DFT results

Calculations on a neutral missing Li atom (site 1 of 4) in CuLi4Cl5 in No. 160 (40-atom supercell) with PBEsol (remark: doubtful: the moment doesn't fit the electron count, so bands are partly filled on this k-mesh) yield a calculated widest gap in the density of states around E_F of 2.515 eV and a calculated energy separation between the highest filled and lowest empty states of 0.000 eV.
Calculations on a neutral O vacancy (next to 1 In and 3 Rh) in LiInRh4O8 in F-43m (28-atom cell) with HSE06 yield a calculated widest gap in the density of states around E_F of 2.107 eV and a calculated energy separation between the highest filled and lowest empty states of 2.107 eV.
With PBE0, we obtain for AgRb2Br3 in No. 62 a calculated widest gap in the density of states around E_F of 4.757 eV and a calculated energy separation between the highest filled and lowest empty states of 4.757 eV.
Calculations on a neutral missing Se atom (site 4 of 4) in Zn3SSe2 in No. 8 (36-atom supercell) with PBEsol yield a calculated widest gap in the density of states around E_F of 1.773 eV and a calculated energy separation between the highest filled and lowest empty states of 1.773 eV.